HfO<sub>2</sub>:Cd (Pca2₁, 9.38% cation-site substitution, 4.69% of O sites vacant for charge balance), no applied stress, one quasirandom Hf<sub>29</sub>Cd<sub>3</sub>O<sub>61</sub> supercell, single-domain homogeneous reversal, Pbcm-mediated, O crossing from one side of the cation planes to the other by r²SCAN+rVV10 (remark: this method missed its lab check; includes an atom's hop to another site; real films switch at far lower fields) => theoretical intrinsic coercivity from the steepest slope of the polarization-reversal path, forward 17.7 MV/cm, homogeneous-switching coercive field from the path's steepest slope, backward 16.9 MV/cm
single Mo atom adsorbed at a close-packed step of Ta(110) by transition-state theory on r²SCAN+rVV10 with PBEsol's prefactor (remark: this method missed its lab check on barriers; the program warned about an electronic state; the slab's magnetism may be an artefact) => hop frequency per pathway for crossing the descending step at 25 °C 8.4e-25 s⁻¹, hop frequency per pathway for crossing the descending step at 100 °C 1.8e-17 s⁻¹, hop frequency per pathway for crossing the descending step at 250 °C 4.3e-09 s⁻¹, hop frequency per pathway for crossing the descending step at 400 °C 0.00019 s⁻¹
titanium monocarbide (TiC) (Fm-3m), random distribution of N on the C sublattice, concentration 24% on the carbon sublattice, 12.0 per 100 sites overall, frozen ions, orientationally averaged by r²SCAN + Kubo-Greenwood on PBEsol geometries (remark: not checked against measurements; the extrapolation to zero broadening is over 20% unsure; unreliable and perhaps mostly an artifact, as the method gives even the perfect crystal a sizable resistivity) => ρ<sub>0</sub> 14.5 μΩ-cm, concentration-normalised residual resistivity of the defects 1.2 μΩ cm per % of sites
zinc-blende GaAs (F-43m), interstitial As, charge 0, spin 1/2, about Cs symmetry, nucleus: As with 4 Ga at 2.42 to 2.46 Å, 4.03 Å from the atom with the most spin, mean of 2 alike by DD-PBE0 on HSE06 geometries (remark: the isotropic part lacks core polarization) => isotropic hyperfine coupling to arsenic-75 33.3 MHz, axial component T of the As-75 hyperfine tensor (A∥ = a<sub>iso</sub> + 2T) 3.65 MHz